We ran rev-vdW-DF2 on a sheet of CdCl2-type cobalt dichloride (1 layer) and found that its max. atomic spin moment ms is 2.483 Bohr magnetons.